{"compound": "PbSi2CGe2", "space_group": "P3m1", "system": "+3% biaxial strain in the (11-20) plane, other dimensions held", "method": "HISS", "E_strain [meV/atom]": 25.01, "mean in-plane normal stress in the tension-positive convention [GPa]": 6.268}
{"compound": "Mg2GeO4", "space_group": "Fd-3m", "system": "+2.4% uniaxial strain along [001]", "method": "r2SCAN", "E_strain [meV/atom]": 3.761, "longitudinal stress in uniaxial tension (+) or compression (−) [GPa]": 5.376}
{"compound": "alpha-HgS", "system": "+3% biaxial strain in the (0001) plane, other dimensions held", "method": "r²SCAN+D3(BJ)", "E_strain [meV/atom]": 5.322, "mean in-plane normal stress in the tension-positive convention [GPa]": 1.142}
{"compound": "AlSc2F9", "space_group": "P-3m1", "system": "-1.6% biaxial strain in the (0001) plane", "method": "LDA", "E_strain [meV/atom]": 2.675, "mean in-plane normal stress in the tension-positive convention [GPa]": -1.868}
{"compound": "CsBrF6", "space_group": "R-3m", "system": "+0.75% biaxial strain in the (11-20) plane", "method": "LDA", "E_strain [meV/atom]": 0.242, "mean in-plane normal stress in the tension-positive convention [GPa]": 0.332}
{"compound": "LiIO3", "space_group": "P63", "system": "+0.8% biaxial strain in the (0001) plane", "method": "r2SCAN", "E_strain [meV/atom]": 0.640, "mean in-plane normal stress in the tension-positive convention [GPa]": 0.959}
{"compound": "PtTiSi", "space_group": "F-43m", "system": "+3% biaxial strain in the (110) plane, other dimensions held", "method": "PBEsol", "E_strain [meV/atom]": 34.70, "mean in-plane normal stress in the tension-positive convention [GPa]": 10.77}
{"compound": "BiRb2SbO4", "space_group": "C2", "system": "+3% uniaxial strain along [100], other dimensions held", "method": "r2SCAN", "E_strain [meV/atom]": 2.782, "longitudinal stress in uniaxial tension (+) or compression (−) [GPa]": 1.359}
{"compound": "Ba2NF", "space_group": "R-3m", "system": "+0.8% biaxial strain in the (0001) plane", "method": "PET-MAD-S 1.6 (machine-learned potential)", "E_strain [meV/atom]": 0.859, "mean in-plane normal stress in the tension-positive convention [GPa]": 0.743}
{"compound": "zinc-blende CdSe", "space_group": "F-43m", "system": "+1.5% uniaxial strain along [111]", "method": "r2SCAN", "E_strain [meV/atom]": 1.078, "longitudinal stress in uniaxial tension (+) or compression (−) [GPa]": 0.906}
{"compound": "AlScN2", "space_group": "R3m", "system": "+2% biaxial strain in the (0001) plane", "method": "PET-OMAD-S (machine-learned potential)", "E_strain [meV/atom]": 9.441, "mean in-plane normal stress in the tension-positive convention [GPa]": 5.886}
{"compound": "Zn4Au4Y2CaSr", "space_group": "C2/m", "system": "+1.2% biaxial strain in the (001) plane", "method": "HSE06", "E_strain [meV/atom]": 1.827, "mean in-plane normal stress in the tension-positive convention [GPa]": 1.106}
{"compound": "Al3Au4", "space_group": "I4/mmm", "system": "+5.4% shear strain between [110] and [001]", "method": "SevenNet-0 (machine-learned potential)", "E_strain [meV/atom]": -4.467, "shear stress component [GPa]": 0.028}
{"compound": "Si4GeC3", "space_group": "P-43m", "system": "+0.8% biaxial strain in the (001) plane", "method": "PET-MAD-S 1.6 (machine-learned potential)", "E_strain [meV/atom]": 1.488, "mean in-plane normal stress in the tension-positive convention [GPa]": 2.440}
{"compound": "Cu2TeBr6", "space_group": "R-3", "system": "+1.2% uniaxial strain along [1-100]", "method": "rVV10", "E_strain [meV/atom]": 0.362, "longitudinal stress in uniaxial tension (+) or compression (−) [GPa]": 0.332}
{"compound": "TaScO4", "space_group": "I-4m2", "system": "-1.5% uniaxial strain along [001]", "method": "PET-OMAD-S (machine-learned potential)", "E_strain [meV/atom]": 1.148, "longitudinal stress in uniaxial tension (+) or compression (−) [GPa]": -1.890}
{"compound": "PNO", "space_group": "Cc", "system": "+1% biaxial strain in the (001) plane", "method": "LDA", "E_strain [meV/atom]": 0.501, "mean in-plane normal stress in the tension-positive convention [GPa]": 0.675}
{"compound": "InScN2", "space_group": "P-4m2", "system": "-1.5% uniaxial strain along [001]", "method": "rSCAN", "E_strain [meV/atom]": 0.571, "longitudinal stress in uniaxial tension (+) or compression (−) [GPa]": -0.991}
{"compound": "Ba4Ge3O10", "space_group": "I4/mmm", "system": "+1.5% uniaxial strain along [110], other dimensions held", "method": "r2SCAN", "E_strain [meV/atom]": 2.606, "longitudinal stress in uniaxial tension (+) or compression (−) [GPa]": 4.148}
{"compound": "AgPS", "space_group": "Pnma", "system": "-2.4% biaxial strain in the (001) plane", "method": "r2SCAN", "E_strain [meV/atom]": 6.553, "mean in-plane normal stress in the tension-positive convention [GPa]": -2.149}
{"compound": "Zn4S2SeTe", "space_group": "Pm", "system": "+1.6% uniaxial strain along [100], other dimensions held", "method": "Stillinger-Weber (force field)", "E_strain [meV/atom]": 2.483, "longitudinal stress in uniaxial tension (+) or compression (−) [GPa]": 2.162}
{"compound": "Mg3BeSeTeS2", "space_group": "Cm", "system": "-1.6% uniaxial strain along [010]", "method": "PBEsol", "E_strain [meV/atom]": 1.064, "longitudinal stress in uniaxial tension (+) or compression (−) [GPa]": -0.919}
{"compound": "Rb2AgRhH6", "space_group": "P-3m1", "system": "-1.5% biaxial strain in the (0001) plane", "method": "r²SCAN+D3(BJ)-ATM", "E_strain [meV/atom]": 1.152, "mean in-plane normal stress in the tension-positive convention [GPa]": -0.798}
{"compound": "GaInPAs", "space_group": "P3m1", "system": "+0.8% biaxial strain in the (10-10) plane", "method": "PBEsol", "E_strain [meV/atom]": 1.088, "mean in-plane normal stress in the tension-positive convention [GPa]": 0.949}
{"compound": "PbCs2Cl2At2", "space_group": "I4/mmm", "system": "-1% uniaxial strain along [110]", "method": "PET-MAD-S 1.6 (machine-learned potential)", "E_strain [meV/atom]": 0.355, "longitudinal stress in uniaxial tension (+) or compression (−) [GPa]": -0.251}
{"compound": "Rb2SCl6", "space_group": "Fm-3m", "system": "+1% uniaxial strain along [111]", "method": "PBEsol+D3(BJ)", "E_strain [meV/atom]": 0.261, "longitudinal stress in uniaxial tension (+) or compression (−) [GPa]": 0.334}
{"compound": "orthorhombic ZnSiN2", "system": "-1% biaxial strain in the (001) plane", "method": "PBEsol", "E_strain [meV/atom]": 3.005, "mean in-plane normal stress in the tension-positive convention [GPa]": -4.767}
{"compound": "In3GaAs4", "space_group": "P-3m1", "system": "+4.5% shear strain between [1-100] and [0001]", "method": "r²SCAN+D3(BJ)", "E_strain [meV/atom]": 2.648, "shear stress component [GPa]": 0.832}
{"compound": "stannite SnZnAg2S4", "system": "+1.5% biaxial strain in the (001) plane", "method": "r²SCAN+rVV10", "E_strain [meV/atom]": 1.789, "mean in-plane normal stress in the tension-positive convention [GPa]": 0.837}
{"compound": "Pt2PbSrBa2O6", "space_group": "Cm", "system": "-1.6% biaxial strain in the (010) plane", "method": "HSE06", "E_strain [meV/atom]": 5.116, "mean in-plane normal stress in the tension-positive convention [GPa]": -3.257}
{"compound": "TaNbBi2", "space_group": "Pmm2", "system": "+2% biaxial strain in the (010) plane", "method": "rev-vdW-DF2", "remark": "doubtful", "E_strain [meV/atom]": 4.473}
{"compound": "WMoNaCs3O8", "space_group": "P3m1", "system": "+1% biaxial strain in the (0001) plane", "method": "vdW-DF3-opt1", "E_strain [meV/atom]": 0.472, "mean in-plane normal stress in the tension-positive convention [GPa]": 0.665}